First-principles data

Compound; System; Theory; Remark; O 1s XPS binding energy shift (initial-state approximation) referenced to the mean of all O sites in the defect-free film [eV]; Defect-induced initial-state shift in the O 1s binding energy of the same atom [eV]
amorphous InGaZnO4 of low density (5.24 g/cm³); "O atom (bonded to 1 In, 1 Ga and 2 Zn; 2.87 Å from the defect) at an O vacancy (charge +2; the missing O was bonded to 2 In and 2 Zn; nearest metals In at 2.4 Å, Zn at 2.4 Å, Zn at 2.5 Å, In at 2.7 Å and Ga at 3.4 Å)"; DFT (r2SCAN); "not checked against measurements; a learned potential made the glass; without the cell's charged background, about 0.2 eV higher per unit of positive charge; with the core hole its sign may differ"; 0.31; 0.43